Simulation summary

| Compound | Space group | System | Theory | Result |
|---|---|---|---|---|
| intermetallic CaPdAl6 | P4/mmm, #123 | -2.4% (001) biaxial strain, out-of-plane dimension fixed | r2SCAN | lowest zone-centre optic mode frequency (negative when imaginary) 118.2 cm-1 |
| lithium silver gold sulfide (Li4AgAu3S4) | C2/m, #12 | - | PBEsol | directionally averaged hole effective mass (harmonic mean) 0.408 m_e; GH 11.34 GPa; Hill Young's modulus EH 31.17 GPa; highest Γ-point phonon frequency of the simulation cell 402.9 cm-1; alloy formation enthalpy from the Cmme parent compounds LiAgS and LiAuS -2.348 meV atom⁻¹; Poisson's ratio from the Hill-averaged bulk and shear moduli 0.374 |